Calculated properties

Compound & Space group & Case & Theory & Remark & Energy of substitution [eV] \\
\hline
hexagonal diamond Sn & P63/mmc & As substituting for Sn, 1 in 36 & LDA & doubtful: it includes the strain energy of another functional's geometry & 0.5 \\